According to DFT-HSE06, magnesium replacing cobalt in TiCoSi in P-62m (substitution level 1/9) has a substitution energy of 1.36 eV.

According to DFT-HSE06, Cd substituting for Ag in Au3AgSn3 in R-3 (1 in 4) has a substitution energy of -0.07 eV.